GaFe3O6 (space group R3) by GGA-PBE → total magnetic moment per atom 0.70 Bohr magnetons per atom
MnS2 (space group Fd-3m), (001) surface, 9.3 Å film by GGA-PBEsol → total magnetic moment per atom 0.89 Bohr magnetons per atom
(001) Co<sub>3</sub>Pd<sub>2</sub> surface (space group C2/m), 12.3-Å-thick slab by GGA-PBEsol → total magnetic moment per atom 1.23 Bohr magnetons per atom
Cr<sub>2</sub>Se<sub>2</sub>Te (space group R3m), freestanding sheet, 3 ML by TPSS → total magnetic moment per atom 1.20 Bohr magnetons per atom